Simulation summary

Formula  Symmetry  Case  Functional  Remark  Result
the Au vacancy on Al/Au-terminated P21/m AuAl(10-1)  -  ideal cut, lowest-energy termination, cell with β = 92°  r2SCAN  not checked against measurements; this ideal face wouldn't be stable in equilibrium  ΔEf^eff vs. stoichiometric bulk at 300 °C 0.42 eV
the reaction MoO2Cl2* + Al* → MoO2Cl* + AlCl* on Mo(110)  -  -  optB88-vdW//rev-vdW-DF2  the same calculation in rev-vdW-DF2 missed its lab check; the barrier may be too low, as DFT didn't follow the whole path  activation barrier with respect to the separately adsorbed reactants 0.73 eV
gas-phase ion-pair dissociation e⁻ + SnCl2Br2 → SnCl2Br⁺ + Br⁻ + e⁻  -  -  PBE0-D3(BJ)//ωB97X-D3(BJ)  not checked against measurements  minimum energy thermochemically required for the reaction at 0 K 8.23 eV
gaseous WF5(OH)  -  name: pentafluoro(hydroxo)tungsten  ωB97X-D3(BJ)  -  zero-point vibrational energy (ZPVE) 0.685 eV; smallest harmonic wavenumber 116 1/cm; highest harmonic vibrational frequency 3941 1/cm
SiOCH, modeled as methylated amorphous SiO2 with 2.8 Si-CH3 and 1.4 OH per nm²  -  CF3COOH adsorbed, 1.45 nm² periodic slab model  r2SCAN+rVV10  not checked against measurements; one patch of a glass that a learned potential made; the slab may have a lower form  energy change on adsorption of the intact molecule (negative if bound) -0.83 eV
ZrCl4 adsorbed on Si-terminated ZrSi2(021) (axes c < a < b)  -  -  rev-vdW-DF2  -  ΔZPE_ads 0.03 eV; net charge of the adsorbed species by Bader analysis -0.54 e; ΔΦ_ads at an area of 0.92 nm² per adsorbate 0.89 eV; highest unscaled harmonic adsorbate frequency ω_max 360 1/cm
anatase TiO2 supercell of 8 formula units with 1 Lu substituting for Ti and 1 F for O  -  lowest arrangement found, stress-free, space group Cmm2, the ideal anatase cell's axes a ≤ b, single domain at 0 K and fixed strain  r2SCAN+rVV10 with PBEsol's Born charges and ε∞  this method missed its lab check; the cell is polar, so this may be a frozen ferroelectric's response  average total (electronic + ionic) dielectric constant 60.6; static κ along the a axis 43.3; static dielectric constant along b 116; c-axis static κ 22.7
Ir(111) surface with a 1/4 ML (2×2) oxygen overlayer in fcc hollow sites  -  Si atom (bonded to 3 C and Cl) of intact adsorbed SiMe3Cl, adsorbed at an areal density of 0.98/nm²  PBEsol ΔSCF on r2SCAN+rVV10 geometries  not checked against measurements; at best metastable, as a reacted form is lower  Si 2p3/2 core-level shift relative to Si bonded to 3 C and Cl in gas-phase SiMe3Cl (adsorbate-free surface's work function added) -0.33 eV
a free-standing (100) film of 6 cation layers cut from non-polar orthorhombic (Pbcn) HfO2  -  indexed on a 4.9 × 5.7 × 5.2 Å cell, at -1.5% biaxial strain, bare  r2SCAN+rVV10  the same calculation in HSE06 missed its lab check; the k-mesh can miss a band edge  ionisation potential from the bulk valence band maximum averaged over the two faces 8.01 eV
β-Ga2O3  C2/m  Fe substituting for Ga (Fe_Ga), octahedral Ga site, neutral charge state with 5 unpaired electrons  PBEsol  -  Fe–O distance (5th to 6th nearest O atoms) 2.14 angstrom; radial spring constant between iron and the 5th to 6th closest oxygen atoms 0.8 eV/Å²
B33 ZrAl  -  J ∥ [10-1] on (111), single crystal, Fuchs-Sondheimer-type diffuse surfaces with p = 0  r2SCAN + a Boltzmann size-effect model  not checked against measurements; its bulk resistivity comes from a calculation that missed its lab check  electrical resistivity at T = 295 K for a square cross-section interconnect line with 5 nm width 68.1 μΩ-cm; electrical resistivity at T = 295 K for a square cross-section interconnect line with 10 nm width 49.5 μΩ-cm; electrical resistivity at T = 295 K for a square cross-section interconnect line with 20 nm width 40.5 μΩ-cm
clean (110)-oriented NiAl surface  -  C atom (bonded to 2 H, O and C) of intact adsorbed EtOH, adsorbed at an areal density of 1.08/nm²  PBEsol ΔSCF on r2SCAN+rVV10 geometries  its lab check passed, but had no case like this; the hole is probably overscreened in this small cell  binding energy Eb of the carbon 1s level with respect to the Fermi energy after calibration to one experimental line 286.91 eV
the aqueous cleavage of the Si-O bond of SiF3-OPO(OH)2 (a cluster model of phosphosilicate glass) by OH⁻  -  3 further explicit waters, etchant at 1 mol/L, associative path  r2SCAN-D4/SMD//B3LYP-D4  this method missed its lab check  Gibbs free energy barrier at 25 °C (largest rise from the reactants or any preceding minimum) 23.9 kJ/mol; log₁₀(k_TST/s⁻¹) per bond (25 °C, [etchant] = 1 M) 8.6
gas-phase ion-pair dissociation e⁻ + TeHBr → TeH⁺ + Br⁻ + e⁻  -  -  CCSD(T)//ωB97X-D3(BJ)  not checked against measurements  minimum energy thermochemically required for the reaction at 0 K 7.72 eV
the gas-phase dissociative ionization e⁻ + GeEt → Ge⁺ + C2H5 + 2 e⁻  -  -  ωB97M-V//ωB97X-D3(BJ)  not checked against measurements  minimum energy thermochemically required for the reaction at 0 K 10.08 eV
4H-SiC  P63mc  Zn on Si's site, 4H polytype, charge +1, spin 3/2, on the hexagonal site of Si, about C3v symmetry, nucleus: Zn with 4 C at 2.06 to 2.08 Å, part of the defect, 2.06 Å from the atom with the most spin  DD-PBE0 on HSE06 geometries  -  eQV_zz/h (⁶⁷Zn) 1.30 MHz; atomic spin population (Voronoi partitioning) 0.220 electrons